- AsSeCl (No. 156), two-dimensional structure, 2 layers: mTASK directionally averaged hole effective mass (harmonic mean) 0.867 mₑ
- Ta2Cr (No. 139): MACE-MPA-0 (machine-learned potential) bulk modulus K 245 GPa
- (10-11) KCaBr3 surface (No. 148), 12.5 Å film: HSE06 hybrid DFT avg. NN distance rNN 2.924 Å, separation of the film's two opposite outermost atomic planes 12.18 Å, shortest interatomic distance 2.746 Å
- Ag3PSe4 (Pmn21), (100) surface, 11.8 Å film: r2SCAN meta-GGA calculated band gap 1.25 eV
- Co3AgCu2 (No. 156): optPBE-vdW density of states within about 0.2 eV of the Fermi energy 0.728 states/eV per atom, spin polarisation in the vicinity of the Fermi level -56.32 %, maximum local spin moment 1.677 μ_B
- (100) Cu2ZrS3 surface (No. 12), 9.1 Å film: SevenNet-l3i5 (machine-learned potential) E_surf 0.27 J m⁻²
- Pt2Ag, (11-20) film, about 12 Å thick ({110} on the underlying cubic axes): optPBE-vdW work function 5.13 eV
- Cu5Al4 (No. 139): DFT-LDA density of states within about 0.4 eV of the Fermi energy 0.318 states/eV per atom
- ZnGa2Se2S2 (No. 111): SevenNet-l3i5 (machine-learned potential) elastic tensor component C44 31.41 GPa, isotropic Poisson ratio (VRH) 0.273, longitudinal acoustic velocity (polycrystalline average) 4.193 km s⁻¹, shear sound speed (polycrystalline) 2.344 km s⁻¹, Debye temperature ΘD from the average sound velocity 272.6 K
- Fe7Rh (R-3m), neutral Fe vacancy (next to 11 Fe and 3 Rh), 32-atom cell, Fe-rich: MACE-MPA-0 (machine-learned potential) formation energy E_f 1.88 eV
- VPd3 (Pm-3m), Cd substituting for Pd, 1 in 24: HSE06 hybrid DFT (remark: not the ground state) density of states within about 0.4 eV of the Fermi energy 0.338 states/eV per atom, spin polarisation in the vicinity of the Fermi level 22.71 %, maximum local spin moment 2.052 μ_B
- Rb2NaScBr6 (No. 87), neutral Br self-interstitial, 30-atom cell, from the pure elements: r2SCAN meta-GGA formation energy E_f 1.13 eV
- In5AlP5As (No. 6), neutral Al-on-In antisite defect (site 5 of 5), 24-atom cell: revM11 calculated widest gap in the density of states around EF 5.883 eV, calculated energy gap between occupied and unoccupied states 5.883 eV
- Zr2TiTe6 (C2/m): rVV10 density of states within about 0.2 eV of the Fermi energy 0.370 states/eV per atom, G_VRH 18.65 GPa, VRH-averaged elastic modulus E 46.56 GPa, isotropic Poisson ratio (VRH) 0.248
- Zr2N2Se (P63/mmc), (10-11) surface, 12.2 Å film: DFT (PBEsol) valence band maximum below the vacuum level 5.54 eV
- Ba3Sc4O9 (No. 166): mBEEF (remark: doubtful: it includes the strain energy of another functional's geometry) formation energy -3.52 eV atom⁻¹